r²SCAN+rVV10 run on methylated silica glass (SiCOH) with three Si atoms for every two methyl groups (simulation cell Si27C18O45H54), reaction Si-CH3 + H2 → Si-H + CH4 of one molecule with one Si-CH3 bond, scission of one 1.83 Å bond chosen for its low-lying transition state, with 3 O and 1 C around the attacked silicon and 3 H and 1 Si around the leaving carbon, whose other bonds lie 110°, 111° and 113° from it (remark: the glass is a bond-switching model) finished: ΔE_ZPE (free gas + empty glass → pre-reactive complex) = 0.06 eV, ZPE of products minus ZPE of reactants (free gas and empty glass as reactants, by-product removed to the gas phase) = 0.18 eV
r²SCAN+rVV10 run on HfO2 (amorphous), reaction Hf-O + H2 → Hf-H + H-O of one molecule with one Hf-O bond, breaking one 2.35 Å bond, chosen for its low saddle-point energy, between an attacked Hf with 6 O ligands and a leaving O linking 3 Hf at 101° and 139° to the bond (remark: a learned potential made the glass) finished: ΔE_ZPE (free gas + empty glass → pre-reactive complex) = 0.17 eV, zero-point correction to ETS, with the free gas and the empty glass as reference = 0.09 eV
r²SCAN+rVV10 run on amorphous Al2SiO5, reaction Si-O + HF → Si-F + H-O of one molecule with one Si-O bond, at one 1.63 Å bond picked as typical, with the attacked Si bonded to 4 O, and the leaving O to 2 Si at an angle of 170° to the bond (remark: a learned potential made the glass; other bonds change too) finished: ΔE_ZPE (free gas + empty glass → pre-reactive complex) = 0.06 eV, ZPE correction to ΔE_rxn (relative to the separated gas molecule and glass) = 0.14 eV
r²SCAN+rVV10 run on Si36N22C28H54 model of a-SiCN:H at 39 at% H, reaction Si-CH3 + H2 → Si-H + CH4 of one molecule with one Si-CH3 bond, one representative bond, d(Si–C) = 1.87 Å, attacked Si bound to 1 H + 3 C, leaving C to 3 H + 1 Si, angles to the bond at C = 105°, 113°, 114° (remark: the glass is a bond-switching model) finished: ΔE_ZPE (free gas + empty glass → pre-reactive complex) = 0.05 eV, ZPE of products minus ZPE of reactants (free gas and empty glass as reactants, by-product removed to the gas phase) = 0.17 eV
r²SCAN+rVV10 run on a-BN (sp²), reaction B-N + H2 → B-H + H-N of one molecule with one B-N bond, bond selected as typical, B–N distance 1.46 Å, first shell of 3 N for the attacked B and 3 B for the leaving N, B–N–B angles involving the bond 119°, 129° (remark: the glass is a bond-switching model) finished: ΔE_ZPE (free gas + empty glass → pre-reactive complex) = 0.03 eV
r²SCAN+rVV10 run on phosphosilicate glass with one P to eight Si (modelled as Si32P4O74), reaction Si-O + HCl → Si-Cl + H-O of one molecule with one Si-O bond, at one 1.63 Å bond picked for a low transition state, with the attacked Si bonded to 4 O, and the leaving O to 2 Si at an angle of 127° to the bond (remark: the glass is a bond-switching model) finished: ΔE_ZPE (free gas + empty glass → pre-reactive complex) = 0.04 eV, ZPE correction to ΔE_rxn (relative to the separated gas molecule and glass) = 0.13 eV
r²SCAN+rVV10 run on Si2N2O (amorphous), reaction Si-O + HBr → Si-Br + H-O of one molecule with one Si-O bond, site selected as typical, Si–O distance 1.64 Å, first shell of 1 O and 3 N for the attacked Si and 2 Si for the leaving O, Si–O–Si = 126° (remark: a learned potential made the glass) finished: ΔE_ZPE (free gas + empty glass → pre-reactive complex) = 0.06 eV
r²SCAN+rVV10 run on SiO2 (amorphous), reaction Si-O + H2 → Si-H + H-O of one molecule with one Si-O bond, representative scissile bond of 1.63 Å, attacked Si center 4-fold coordinated by O, departing O 2-fold by Si with a bond angle of 128° (remark: a learned potential made the glass) finished: ΔE_ZPE (free gas + empty glass → pre-reactive complex) = 0.03 eV, zero-point correction to ETS, with the free gas and the empty glass as reference = 0.13 eV, ZPE correction to ΔE_rxn (relative to the separated gas molecule and glass) = 0.26 eV
r²SCAN+rVV10 run on hydrogenated amorphous silicon carbonitride (SiCN:H) with 21% H (modelled as Si46N32C26H28), reaction Si-C + NH3 → Si-NH2 + H-C of one molecule with one Si-C bond, at one 1.91 Å bond picked for a low product, with the attacked Si bonded to 2 N and 2 C, and the leaving C to 1 H and 3 Si at angles of 84°, 114° and 122° to the bond (remark: the glass is a bond-switching model; this glass's gap and easiest reactions may be those of defects) finished: ΔE_ZPE (free gas + empty glass → pre-reactive complex) = 0.16 eV, zero-point correction to ETS, with the free gas and the empty glass as reference = 0.08 eV, ZPE correction to ΔE_rxn (relative to the separated gas molecule and glass) = 0.16 eV
r²SCAN+rVV10 run on amorphous Si44N62H26 (a model of SiN:H at 20 at.% H concentration), reaction Si-N + NH3 → Si-NH2 + H-N of one molecule with one Si-N bond, bond selected as typical, Si–N distance 1.71 Å, first shell of 4 N for the attacked Si and 3 Si for the leaving N, Si–N–Si angles involving the bond 111°, 131° (remark: the glass is a bond-switching model) finished: ΔE_ZPE (free gas + empty glass → pre-reactive complex) = 0.15 eV
r²SCAN+rVV10 run on amorphous hydrogenated silicon-rich nitride (SiN:H) with 13 atomic percent hydrogen (simulation cell Si52N56H16), reaction Si-N + NH3 → Si-NH2 + H-N of one molecule with one Si-N bond, at one 1.78 Å bond picked as typical, with the attacked Si bonded to 3 N and 1 Si, and the leaving N to 3 Si at angles of 116° and 122° to the bond (remark: the glass is a bond-switching model) finished: ΔE_ZPE (free gas + empty glass → pre-reactive complex) = 0.08 eV
r²SCAN+rVV10 run on amorphous SiBCN with 8% H (modelled as Si28B24N54C8H10), reaction Si-C + H2O → Si-OH + H-C of one molecule with one Si-C bond, at one 1.82 Å bond picked for a low transition state, with the attacked Si bonded to 3 N and 1 C, and the leaving C to 1 B and 2 Si at angles of 106° and 133° to the bond (remark: the glass is a bond-switching model; other bonds change too; this glass's gap and easiest reactions may be those of defects; counted from a lower form of the glass) finished: ΔE_ZPE (free gas + empty glass → pre-reactive complex) = 0.08 eV
r²SCAN+rVV10 run on Y2Si2O7 (amorphous), reaction Si-O + H2O → Si-OH + H-O of one molecule with one Si-O bond, at a representative 1.66 Å Si–O bond, with the attacked Si coordinated by 4 O, and the leaving O by 1 Si and 2 Y at 99° and 126° to that bond (remark: a learned potential made the glass; other bonds change too) finished: ΔE_ZPE (free gas + empty glass → pre-reactive complex) = 0.11 eV, ZPE correction to ΔE_rxn (relative to the separated gas molecule and glass) = 0.12 eV
r²SCAN+rVV10 run on amorphous Si:H at 10 at.% H concentration (cell composition H12Si108), reaction Si-Si + NH3 → Si-NH2 + H-Si of one molecule with one Si-Si bond, for a typical Si–Si bond of 2.36 Å, with 4 Si neighbors on the attacked atom and 4 on the leaving atom, whose other bonds make angles of 88°, 102° and 111° with this bond (remark: a learned potential made the glass; other bonds change too; some cells of the glass have a lower form) finished: ΔE_ZPE (free gas + empty glass → pre-reactive complex) = 0.13 eV
r²SCAN+rVV10 run on amorphous carbon-doped silicon oxide (SiCOH) with a methyl/Si molar ratio of one third (represented by Si30C10O55H30), reaction Si-O + H2 → Si-H + H-O of one molecule with one Si-O bond, representative scissile bond of 1.61 Å, attacked Si center 4-fold coordinated by O, departing O 2-fold by Si with a bond angle of 142° (remark: the glass is a bond-switching model) finished: ΔE_ZPE (free gas + empty glass → pre-reactive complex) = 0.03 eV, zero-point correction to ETS, with the free gas and the empty glass as reference = 0.13 eV, ZPE correction to ΔE_rxn (relative to the separated gas molecule and glass) = 0.23 eV
r²SCAN+rVV10 run on Ta2O5 (amorphous), reaction Ta-O + H2O → Ta-OH + H-O of one molecule with one Ta-O bond, scission of one 1.92 Å bond chosen for its low-energy product, with 6 O around the attacked tantalum and 2 Ta subtending 143° at the leaving oxygen (remark: a learned potential made the glass; other bonds change too) finished: ΔE_ZPE (free gas + empty glass → pre-reactive complex) = 0.13 eV
r²SCAN+rVV10 run on amorphous Si40O70 (SiOₓ, x = 1.75), reaction Si-O + H2O → Si-OH + H-O of one molecule with one Si-O bond, single 1.63 Å bond picked for low TS energy, attacked Si 4-fold coordinated by O, leaving O 2-fold coordinated by Si, bond angle at that O 137° (remark: the glass is a bond-switching model) finished: ΔE_ZPE (free gas + empty glass → pre-reactive complex) = 0.07 eV, zero-point correction to ETS, with the free gas and the empty glass as reference = -0.01 eV, ZPE correction to ΔE_rxn (relative to the separated gas molecule and glass) = 0.09 eV
r²SCAN+rVV10 run on amorphous MgSiO3, reaction Mg-O + H2O → Mg-OH + H-O of one molecule with one Mg-O bond, at one 1.99 Å bond picked as typical, with the attacked Mg bonded to 5 O, and the leaving O to 1 Si and 2 Mg at angles of 121° and 145° to the bond (remark: a learned potential made the glass; other bonds change too) finished: ΔE_ZPE (free gas + empty glass → pre-reactive complex) = 0.14 eV
r²SCAN+rVV10 run on TiO2 (amorphous), reaction Ti-O + H2O → Ti-OH + H-O of one molecule with one Ti-O bond, bond selected as typical, Ti–O distance 2.02 Å, first shell of 6 O for the attacked Ti and 3 Ti for the leaving O, Ti–O–Ti angles involving the bond 101°, 138° (remark: a learned potential made the glass; other bonds change too) finished: ΔE_ZPE (free gas + empty glass → pre-reactive complex) = 0.10 eV
r²SCAN+rVV10 run on amorphous organosilicate dielectric (SiCOH) with a CH2 bridge fraction of 0.25 (model composition Si32C16O48H32), reaction Si-C + HCl → Si-Cl + H-C of one molecule with one Si-C bond, scission of a representative 1.86 Å bond, with 2 O and 2 C around the attacked silicon and 2 H and 2 Si around the leaving carbon, whose other bonds lie 107°, 110° and 115° from it (remark: the glass is a bond-switching model) finished: ΔE_ZPE (free gas + empty glass → pre-reactive complex) = 0.07 eV, ZPE correction to ΔE_rxn (relative to the separated gas molecule and glass) = 0.17 eV
r²SCAN+rVV10 run on hydrogenated amorphous silicon carbide (SiC:H) with 42% H (modelled as Si40C44H60), reaction Si-CH3 + HF → Si-F + CH4 of one molecule with one Si-CH3 bond, at one 1.88 Å bond picked as typical, with the attacked Si bonded to 1 H and 3 C, and the leaving C to 3 H and 1 Si at angles of 109°, 111° and 115° to the bond (remark: the glass is a bond-switching model) finished: ΔE_ZPE (free gas + empty glass → pre-reactive complex) = 0.07 eV, zero-point correction to ETS, with the free gas and the empty glass as reference = 0.00 eV, ZPE of products minus ZPE of reactants (free gas and empty glass as reactants, by-product removed to the gas phase) = 0.03 eV
r²SCAN+rVV10 run on fluorosilicate glass (SiOF) with 7% F (modelled as Si36F8O68), reaction Si-O + NH3 → Si-NH2 + H-O of one molecule with one Si-O bond, at one 1.62 Å bond picked as typical, with the attacked Si bonded to 4 O, and the leaving O to 2 Si at an angle of 141° to the bond (remark: the glass is a bond-switching model) finished: ΔE_ZPE (free gas + empty glass → pre-reactive complex) = 0.06 eV, zero-point correction to ETS, with the free gas and the empty glass as reference = 0.09 eV, ZPE correction to ΔE_rxn (relative to the separated gas molecule and glass) = 0.08 eV
r²SCAN+rVV10 run on borophosphosilicate glass (Si28B6P4O75, B:P:Si = 3:2:14), reaction Si-O + HF → Si-F + H-O of one molecule with one Si-O bond, single 1.63 Å bond picked for low TS energy, attacked Si 4-fold coordinated by O, leaving O 2-fold coordinated by Si, bond angle at that O 126° (remark: the glass is a bond-switching model) finished: ΔE_ZPE (free gas + empty glass → pre-reactive complex) = 0.07 eV, ZPE correction to ΔE_rxn (relative to the separated gas molecule and glass) = 0.10 eV
r²SCAN+rVV10 run on Hf2Si2O5N2 (amorphous), reaction Si-O + H2O → Si-OH + H-O of one molecule with one Si-O bond, one typical bond, r = 1.7 Å, attacked Si with CN_O = 3 and CN_N = 1, leaving O with CN_Si = 2 and CN_Hf = 1, leaving-atom angles to the bond 121°/127° (remark: a learned potential made the glass; other bonds change too) finished: ΔE_ZPE (free gas + empty glass → pre-reactive complex) = 0.14 eV, zero-point correction to ETS, with the free gas and the empty glass as reference = 0.03 eV, ZPE correction to ΔE_rxn (relative to the separated gas molecule and glass) = 0.13 eV
r²SCAN+rVV10 run on amorphous SiOCN with 11% H (modelled as Si40O40N18C10H14), reaction Si-N + H2O → Si-OH + H-N of one molecule with one Si-N bond, at one 1.72 Å bond picked as typical, with the attacked Si bonded to 2 O and 2 N, and the leaving N to 3 Si at angles of 122° and 127° to the bond (remark: the glass is a bond-switching model) finished: ΔE_ZPE (free gas + empty glass → pre-reactive complex) = 0.10 eV
r²SCAN+rVV10 run on Na2Si2O5 (amorphous), reaction Na-O + H2O → Na-OH + H-O of one molecule with one Na-O bond, at one 2.2 Å bond picked for a low transition state and for a low product, with the attacked Na bonded to 3 O, and the leaving O to 1 Si and 2 Na at angles of 87° and 145° to the bond (remark: a learned potential made the glass; other bonds change too) finished: ΔE_ZPE (free gas + empty glass → pre-reactive complex) = 0.08 eV
r²SCAN+rVV10 run on Zr2Al2O7 (amorphous), reaction Zr-O + H2O → Zr-OH + H-O of one molecule with one Zr-O bond, for cleavage of one typical Zr–O bond of length 2.28 Å, Zr center bound to 8 O, departing O bound to 2 Al and 2 Zr, angles at O of 99°, 102° and 135° to the bond (remark: a learned potential made the glass; other bonds change too) finished: ΔE_ZPE (free gas + empty glass → pre-reactive complex) = 0.09 eV
r²SCAN+rVV10 run on Si22C22O33H66 model of organosilicate glass (SiCOH) with a methyl-to-silicon ratio of 1, reaction Si-CH3 + NH3 → Si-NH2 + CH4 of one molecule with one Si-CH3 bond, scission of a representative 1.85 Å bond, with 3 O and 1 C around the attacked silicon and 3 H and 1 Si around the leaving carbon, whose other bonds lie 110°, 111° and 112° from it (remark: the glass is a bond-switching model) finished: ΔE_ZPE (free gas + empty glass → pre-reactive complex) = 0.12 eV, zero-point correction to ETS, with the free gas and the empty glass as reference = -0.06 eV, ZPE of products minus ZPE of reactants (free gas and empty glass as reactants, by-product removed to the gas phase) = -0.01 eV
r²SCAN+rVV10 run on Si3N4 (amorphous), reaction Si-N + H2S → Si-SH + H-N of one molecule with one Si-N bond, bond selected as typical, Si–N distance 1.74 Å, first shell of 4 N for the attacked Si and 3 Si for the leaving N, Si–N–Si angles involving the bond 109°, 130° (remark: a learned potential made the glass; other bonds change too) finished: ΔE_ZPE (free gas + empty glass → pre-reactive complex) = 0.21 eV
r²SCAN+rVV10 run on OH-containing amorphous SiO2 (OH/Si molar ratio 1/6, cell composition Si36O75H6), reaction Si-O + HCl → Si-Cl + H-O of one molecule with one Si-O bond, single 1.64 Å bond picked for low TS energy, attacked Si 4-fold coordinated by O, leaving O 2-fold coordinated by Si, bond angle at that O 125° (remark: the glass is a bond-switching model) finished: ΔE_ZPE (free gas + empty glass → pre-reactive complex) = 0.04 eV, ZPE correction to ΔE_rxn (relative to the separated gas molecule and glass) = 0.14 eV
r²SCAN+rVV10 run on a-SiOC (9 at.% C, H-free, Si42C10O64 supercell), reaction Si-C + NH3 → Si-NH2 + H-C of one molecule with one Si-C bond, at a representative 1.89 Å Si–C bond, with the attacked Si coordinated by 3 O and 1 C, and the leaving C by 4 Si at 107°, 114° and 117° to that bond (remark: the glass is a bond-switching model; other bonds change too) finished: ΔE_ZPE (free gas + empty glass → pre-reactive complex) = 0.19 eV
r²SCAN+rVV10 run on HfAl2O5 (amorphous), reaction Hf-O + H2O → Hf-OH + H-O of one molecule with one Hf-O bond, at one representative 2 Å Hf–O bond, attacked Hf coordinated by 7 O, leaving O by 1 Al and 2 Hf at 103° and 121° to that bond (remark: a learned potential made the glass) finished: ΔE_ZPE (free gas + empty glass → pre-reactive complex) = 0.13 eV